Crystal	Symmetry	System	Method	Remark	Thermoelectric power at 600 K and a carrier density of 1e+18 cm⁻³ [μV/K]	Thermoelectric power at 600 K and a carrier density of 1e+19 cm⁻³ [μV/K]	Thermoelectric power at 600 K and a carrier density of 1e+20 cm⁻³ [μV/K]	Thermoelectric power at 600 K and a carrier density of 1e+21 cm⁻³ [μV/K]
Cu₉SbAs₂S₁₂	No. 121	electrons	HSE06 + spin-orbit coupling	-	-495	-355	-177	-63
HfP₂	No. 62	electrons	HSE06 + spin-orbit coupling	-	2	2	0	-18
MgEr₂Ge₂	No. 127	holes	HSE06 hybrid DFT	-	2	2	2	0
YOF	No. 14	electrons	HSE06 + spin-orbit coupling	-	-503	-308	-133	-53
CaC₂O₄	No. 53	holes	HSE06 + spin-orbit coupling	The holes are so heavy that they may hop rather than move in bands, which the calculation assumes	775	576	377	172
Ag2ZnAlF7	Imma	holes	HSE06 + spin-orbit coupling	The holes are so heavy that they may hop rather than move in bands, which the calculation assumes	838	639	441	240
SnAg₂BaSe₂S₂	No. 5	electrons	r2SCAN + spin-orbit coupling	The undoped crystal's own electrons and holes change the coefficient by 10 μV/K or more up to 10¹⁸ per cm³ at 900 K, and the second set's often at heavier doping and lower temperature too. Those values hang on the gap, and on giving electrons and holes the same relaxation time. r2SCAN usually makes a gap too narrow. HSE06 gives these bands a gap of 1.14 eV	-432	-242	-92	-60
Ca₂NBr	No. 166	electrons	r2SCAN + spin-orbit coupling	-	-631	-434	-241	-85